Within PBEsol+DMFT, substitutional Cu on the Ti site in tetragonal perovskite PbTiO<sub>3</sub> (1 in 8) is found to have a largest lasting moment of a d shell in the paramagnet of 0.689 μB and a largest instantaneous moment of a d shell of 0.897 μB. Within PBEsol+DMFT, Mg<sub>2</sub>Cr<sub>3</sub>GaS<sub>8</sub> (R-3m) (remark: not the ground state) is found to have a largest lasting moment of a d shell in the paramagnet of 3.134 μB and a largest instantaneous moment of a d shell of 3.336 μB. Within PBEsol+DMFT, V<sub>6</sub>AlSn (Pm-3) is found to have a largest lasting moment of a d shell in the paramagnet of 0.448 μB and a largest instantaneous moment of a d shell of 1.952 μB. Within PBEsol+DMFT, LiMoOsAl (F-43m) is found to have a largest lasting moment of a d shell in the paramagnet of 0.055 μB and a largest instantaneous moment of a d shell of 1.745 μB.